Simulation summary

## rhombohedral MgZnAl4O8 (R3m), N replacing O (next to 2 Al, 1 Mg and 1 Zn), sublattice concentration 1/16
LC-ωPBE results
remark: doubtful
calculated widest gap near the Fermi level: 8.027 eV

## tetragonal ScZrZn2 (P4/mmm)
PBEsol results
volume: 17.9 Å³ per atom

## RhGe (Pnma), (001) surface, 6.5 Å film
PBEsol results
density of states within about 0.2 eV of the Fermi level: 0.495 states/eV per atom

## La4Zn4Si3Ge (C2)
PBEsol results
density of states within about 0.4 eV of the Fermi level: 0.552 states/eV per atom
shear modulus (Hill average): 58.20 GPa
Young's modulus (Hill average): 141.1 GPa
highest zone-centre vibration of the computed cell: 400.1 cm⁻¹
energy of mixing from LaZnSi and LaZnGe in the I-4m2 structure: 0.508 meV/atom
Poisson's ratio (Hill average): 0.212

## Co2B (I4/mcm), Re substituting for Co, 1 in 16
SOGGA results
density of states within about 0.4 eV of the Fermi level: 1.016 states/eV per atom
spin polarisation near the Fermi level: -40.57 %
net spin moment of the cell: 12 μB
largest spin moment on one atom: 1.300 μB

## tetragonal BaZn2GaP (I4mm), neutral Ga-on-Zn antisite defect, simulation box of 25 atoms
r2SCAN results
mean outward shift of the defect site's first shell of neighbours: 0.019 Å
largest shift of a host atom: 0.052 Å

## orthorhombic BaVN3(100) surface (Cmcm), 8.5 Å thick
PBEsol results
remark: doubtful
largest spin moment on one atom: 0.735 μB

## anatase TiO2(101) surface, 7.0 Å thick
HSE06 results
electron affinity: 4.23 eV
measured: TiO2 (anatase, I41/amd): electron affinity 3.9 eV

## cubic Co3Si (Fm-3m)
r2SCAN-L results
density of states within about 0.4 eV of the Fermi level: 0.755 states/eV per atom
spin polarisation near the Fermi level: -44.17 %
largest spin moment on one atom: 1.466 μB

## scheelite-type ZrGeO4, Bi replacing Zr, doped with 12.5% bismuth
HSE06 results
remark: doubtful: a missing or small moment may come from starting with too little spin, or none
calculated widest gap near the Fermi level: 3.842 eV
calculated gap between filled and empty levels: 0.000 eV

## cubic NiZnAs (F-43m), Mg replacing Zn, sublattice concentration 1/8
MS-PBEl results
density of states within about 0.4 eV of the Fermi level: 0.424 states/eV per atom

## YPt2Ge2 (P4/nmm), neutral Pt vacancy (4-fold site), 30-atom cell, from the pure elements
optB88-vdW results
remark: doubtful: it includes the strain energy of another functional's geometry
formation energy: 0.38 eV